Calculated properties

Formula & Space group & System & Theory & Remark & Result \\
\hline
IrPt2S6 & C2/m & two-dimensional (2D) nanosheet, 1 layer & r²SCAN+SOC & - & density of states N(E) averaged over approximately EF ± 0.2 eV 0.498 states/eV per atom \\
MoCo5 & P-62m & (10-10) surface, 11.3 Å film & EAM (force field) & - & surface energy γ 2.1 J m-2 \\
Zr2N2Te & P-3m1 & - & PBEsol & - & density of states N(E) averaged over approximately EF ± 0.4 eV 0.133 states/eV per atom \\
AuAg6In2 & C2/m & - & r²SCAN+SOC & - & density of states N(E) averaged over approximately EF ± 0.4 eV 0.270 states/eV per atom \\
PbHgZn2Te4 & Pmm2 & neutral Te vacancy (V_Te) (next to 1 Hg, 1 Pb and 2 Zn), 32-atom cell, from the pure elements & vdW-DF3-opt2 & doubtful: it includes the strain energy of another functional's geometry & defect formation enthalpy ΔHf 0.8 eV \\
SnGeSe4 & P-42c & (101) surface, 10.1 Å film & HSE06 & - & calculated direct band gap 2.028 eV \\
Cd3HgO4 & Pmmm & - & r²SCAN+D3(BJ) & - & average distance between Cd and its 2 nearest neighbours 2.351 Å \\
Zr4TaN4 & I4/m & - & r²SCAN+SOC & - & E_form -1.7 eV per atom \\
MnNi3 & R-3m & (0001) surface, 4.0 Å film & HSE06 & doubtful & vacuum work function 4.1 eV \\
CoNi3Cu3 & R3m & (11-20) surface, 6.2 Å film & PBEsol & - & vacuum work function 4.6 eV \\
Bi5Se8 & F-43m & P atom occupying a Se lattice site (P_Se) (4-fold site), 3.12% P & HSE03 & doubtful: the average over energy may be far from the value at the Fermi level itself, and can even change the other way & density of states N(E) averaged over approximately EF ± 0.4 eV 0.251 states/eV per atom \\
Cu9Al2Ge & P4/mmm & neutral Cu vacancy (V_Cu) (site 1 of 4), 48-atom cell, from the pure elements & PBEsol & - & defect formation enthalpy ΔHf 0.6 eV \\
Nb4O5 & P4_2/nmc & (001) surface, 7.2 Å film & r2SCAN & - & average nearest-neighbor distance 2.045 Å; film thickness measured between the outermost atomic centers 6.204 Å; shortest interatomic distance 1.997 Å \\
Ta2NbWS8 & Pmm2 & - & r²SCAN+D3(BJ) & - & density of states N(E) averaged over approximately EF ± 0.4 eV 0.505 states/eV per atom \\
In2Al2N3P & Pm & neutral N vacancy (V_N) (site 1 of 3), under -2.4% of biaxial strain in the (001) plane (on the ordered crystal's own axes), 32-atom cell & PBEsol & - & average outward relaxation of the first-neighbor shell around the defect 0.292 Å; greatest distance moved by any host atom 2.909 Å \\
Mo2Al & P-3m1 & (10-11) surface, 4.4 Å film & HSE12s & doubtful: it includes the strain energy of another functional's geometry & surface energy γ 2.6 J m-2 \\